## In7GaP7Sb [Cm, monoclinic], neutral Ga_In center (site 4 of 7), 32-atom simulation cell, with respect to the elemental phases
r2SCAN+D4 results
remark: doubtful: it includes the strain energy of another functional's geometry
energy of formation: -0.30 eV

## SrAu3Ge [C2/m], neutral Ge vacancy, 30-atom cell, from the pure elements
WC results
remark: doubtful: it includes the strain energy of another functional's geometry
energy of formation: 1.61 eV

## Ba3Ti2MnO9 [P-3m1], neutral Mn-on-Ti antisite, 45-atom cell, from the pure elements
r2SCAN+rVV10 results
remark: doubtful: the cells may differ in a second way, such as a distortion that only some of them made, so their differences needn't come from the stated change
energy of formation: 4.57 eV

## La5AgS8 [I-4, tetragonal], neutral V_S center (site 2 of 2), 28-atom simulation cell, with respect to the elemental phases
r2SCAN+SOC results
energy of formation: 3.55 eV

## Fr4TiSe4 [I-42m, tetragonal], neutral V_Fr center, 36-atom simulation cell, with respect to the elemental phases
r²SCAN results
energy of formation: 3.23 eV

## Hf3ZrO8 [Pm], neutral Zr-on-Hf antisite (site 3 of 3), 48-atom cell, from the pure elements
DFT-LDA results
remark: doubtful: it includes the strain energy of another functional's geometry
energy of formation: 0.23 eV

## MgLa2Cu3Zn4 [P-4m2, tetragonal], neutral Cu_Mg center, 40-atom simulation cell, with respect to the elemental phases
DFT-LDA results
remark: doubtful: it includes the strain energy of another functional's geometry
energy of formation: 0.42 eV

## Sc2TeSe [R-3m, rhombohedral], neutral Te_i center, 28-atom simulation cell, with respect to the elemental phases
r2SCAN+rVV10 results
remark: doubtful: it includes the strain energy of another functional's geometry
energy of formation: 3.62 eV